Computed values

Within transition-state theory with Eckart tunneling on ωB97M-V//ωB97X-D3(BJ), the gas-phase abstraction Mo((CH3)3CN)2Cl2 + H → Mo(CH3C(CH2)(CH3)N)((CH3)3CN)Cl2 + H2 (remark: not checked against measurements) is found to have a log10 of the bimolecular rate constant in cm³/(molecule·s) at 100 °C (high-pressure limit) of -16.5, a log10 of the bimolecular rate constant in cm³/(molecule·s) at 200 °C (high-pressure limit) of -15.3, a log10 of the bimolecular rate constant in cm³/(molecule·s) at 300 °C (high-pressure limit) of -14.5 and a log10 of the bimolecular rate constant in cm³/(molecule·s) at 400 °C (high-pressure limit) of -13.8.
Within transition-state theory with Eckart tunneling on r²SCAN-D4//ωB97X-D3(BJ), the gas-phase abstraction TiCpCl3 + SiCl3 → TiCpCl2 + SiCl4 (remark: not checked against measurements; overstated, as the saddle lies below the reactants) is found to have a log10 of the bimolecular rate constant in cm³/(molecule·s) at 100 °C (high-pressure limit) of -14.8, a log10 of the bimolecular rate constant in cm³/(molecule·s) at 200 °C (high-pressure limit) of -15.2, a log10 of the bimolecular rate constant in cm³/(molecule·s) at 300 °C (high-pressure limit) of -15.4 and a log10 of the bimolecular rate constant in cm³/(molecule·s) at 400 °C (high-pressure limit) of -15.6.
Within transition-state theory with Eckart tunneling on PBE0-D3(BJ)//ωB97X-D3(BJ) (ωB97X-V for some structures), the gas-phase silylation MoF5 + SiHCl3 → Mo(SiCl3)F4 + HF (remark: not checked against measurements) is found to have a log10 of the bimolecular rate constant in cm³/(molecule·s) at 100 °C (high-pressure limit) of -34.3, a log10 of the bimolecular rate constant in cm³/(molecule·s) at 200 °C (high-pressure limit) of -30.3, a log10 of the bimolecular rate constant in cm³/(molecule·s) at 300 °C (high-pressure limit) of -27.6 and a log10 of the bimolecular rate constant in cm³/(molecule·s) at 400 °C (high-pressure limit) of -25.7.
the gas-phase ligand exchange Pt(CH2CHCH2)2 + AlH3 → PtH(CH2CHCH2) + AlH2(CH2CHCH2) was studied in transition-state theory with Eckart tunneling on r²SCAN-D4//ωB97X-D3(BJ) (remark: not checked against measurements; in ωB97M-V at 300 °C it's limited by the products' separation, so only an upper bound; a lower saddle may exist; overstated, as the saddle lies below the reactants; the pair may be trapped as a complex), where its log10 of the bimolecular rate constant in cm³/(molecule·s) at 100 °C (high-pressure limit) equals -17.1, its log10 of the bimolecular rate constant in cm³/(molecule·s) at 200 °C (high-pressure limit) equals -14.8, its log10 of the bimolecular rate constant in cm³/(molecule·s) at 300 °C (high-pressure limit) equals -13.3 and its log10 of the bimolecular rate constant in cm³/(molecule·s) at 400 °C (high-pressure limit) equals -12.3.
the vapor-phase ligand metathesis of RhH(CO)4 with In(CH3)3 giving Rh(CH3)(CO)4 and InH(CH3)2 was studied in transition-state theory with Eckart tunneling on PBE0-D3(BJ)//ωB97X-D3(BJ) (remark: not checked against measurements; a far lower saddle may exist), where its log10 of the bimolecular rate constant in cm³/(molecule·s) at 100 °C (high-pressure limit) equals -40.0, its log10 of the bimolecular rate constant in cm³/(molecule·s) at 200 °C (high-pressure limit) equals -34.8, its log10 of the bimolecular rate constant in cm³/(molecule·s) at 300 °C (high-pressure limit) equals -31.4 and its log10 of the bimolecular rate constant in cm³/(molecule·s) at 400 °C (high-pressure limit) equals -29.0.
the gas-phase reaction SiF3OCH3 + CH3OH → SiF2(OCH3)2 + HF was studied in transition-state theory with Eckart tunneling on CCSD(T)//ωB97X-D3(BJ) (remark: the same calculation in ωB97M-V missed its lab check on rates), where its log10 of the bimolecular rate constant in cm³/(molecule·s) at 100 °C (high-pressure limit) equals -27.6, its log10 of the bimolecular rate constant in cm³/(molecule·s) at 200 °C (high-pressure limit) equals -24.9, its log10 of the bimolecular rate constant in cm³/(molecule·s) at 300 °C (high-pressure limit) equals -23.1 and its log10 of the bimolecular rate constant in cm³/(molecule·s) at 400 °C (high-pressure limit) equals -21.8.
Within transition-state theory with Eckart tunneling on PBE0-D3(BJ)//ωB97X-D3(BJ) (ωB97X-V for some structures), the vapor-phase ligand metathesis of WHBr4 with BH3 giving WH2Br3 and BH2Br (remark: not checked against measurements; a far lower saddle may exist; overstated, as the saddle lies below the reactants; another path may be far faster; strong spin-orbit coupling is left out) is found to have a log10 of the bimolecular rate constant in cm³/(molecule·s) at 100 °C (high-pressure limit) of -9.2, a log10 of the bimolecular rate constant in cm³/(molecule·s) at 200 °C (high-pressure limit) of -9.4, a log10 of the bimolecular rate constant in cm³/(molecule·s) at 300 °C (high-pressure limit) of -9.9 and a log10 of the bimolecular rate constant in cm³/(molecule·s) at 400 °C (high-pressure limit) of -10.4.
the gas-phase protolysis Pt(CH3)(cod)I + HI → Pt(cod)I2 + CH4 (cod: 1,5-cyclooctadiene) was studied in transition-state theory with Eckart tunneling on r²SCAN-D4//ωB97X-D3(BJ) (remark: the same calculation in ωB97M-V missed its lab check on rates), where its log10 of the bimolecular rate constant in cm³/(molecule·s) at 100 °C (high-pressure limit) equals -20.1, its log10 of the bimolecular rate constant in cm³/(molecule·s) at 200 °C (high-pressure limit) equals -19.0, its log10 of the bimolecular rate constant in cm³/(molecule·s) at 300 °C (high-pressure limit) equals -18.2 and its log10 of the bimolecular rate constant in cm³/(molecule·s) at 400 °C (high-pressure limit) equals -17.6.
the bimolecular gas-phase O-transfer step from IrCl(CO)3 + N2O to IrOCl(CO)3 + N2 was studied in transition-state theory with Eckart tunneling on PW6B95-D3(BJ)//ωB97X-D3(BJ) (remark: the same calculation in ωB97M-V missed its lab check on rates; part of the path wasn't followed, so the barrier may be higher; a far lower saddle may exist), where its log10 of the bimolecular rate constant in cm³/(molecule·s) at 100 °C (high-pressure limit) equals -40.9, its log10 of the bimolecular rate constant in cm³/(molecule·s) at 200 °C (high-pressure limit) equals -35.0, its log10 of the bimolecular rate constant in cm³/(molecule·s) at 300 °C (high-pressure limit) equals -31.1 and its log10 of the bimolecular rate constant in cm³/(molecule·s) at 400 °C (high-pressure limit) equals -28.3.
the gas-phase reaction SiHCl2CH3 + HCl → SiHCl3 + CH4 was studied in transition-state theory with Eckart tunneling on ωB97M-V//ωB97X-D3(BJ) (remark: this method missed its lab check on rates), where its log10 of the bimolecular rate constant in cm³/(molecule·s) at 100 °C (high-pressure limit) equals -39.6, its log10 of the bimolecular rate constant in cm³/(molecule·s) at 200 °C (high-pressure limit) equals -34.0, its log10 of the bimolecular rate constant in cm³/(molecule·s) at 300 °C (high-pressure limit) equals -30.4 and its log10 of the bimolecular rate constant in cm³/(molecule·s) at 400 °C (high-pressure limit) equals -27.8.
Within transition-state theory with Eckart tunneling on CCSD(T)//ωB97X-D3(BJ), the gas-phase ligand exchange RuOF4 + CH3CH(CH3)OH → RuO(CH3CH(CH3)O)F3 + HF (remark: the same calculation in ωB97M-V missed its lab check on rates; overstated, as the saddle lies below the reactants; its basis overbinds saddles with such heavy atoms, so the barrier is probably too low) is found to have a log10 of the bimolecular rate constant in cm³/(molecule·s) at 100 °C (high-pressure limit) of -11.9, a log10 of the bimolecular rate constant in cm³/(molecule·s) at 200 °C (high-pressure limit) of -12.6, a log10 of the bimolecular rate constant in cm³/(molecule·s) at 300 °C (high-pressure limit) of -13.0 and a log10 of the bimolecular rate constant in cm³/(molecule·s) at 400 °C (high-pressure limit) of -13.3.
Within transition-state theory with Eckart tunneling on CCSD(T)//ωB97X-D3(BJ), the vapor-phase ligand metathesis of Ti(CH3)Cl3 with SiCl4 giving TiCl4 and SiCl3CH3 (remark: not checked against measurements; its basis overbinds saddles with such heavy atoms, so the barrier is probably too low) is found to have a log10 of the bimolecular rate constant in cm³/(molecule·s) at 100 °C (high-pressure limit) of -37.0, a log10 of the bimolecular rate constant in cm³/(molecule·s) at 200 °C (high-pressure limit) of -32.6, a log10 of the bimolecular rate constant in cm³/(molecule·s) at 300 °C (high-pressure limit) of -29.7 and a log10 of the bimolecular rate constant in cm³/(molecule·s) at 400 °C (high-pressure limit) of -27.6.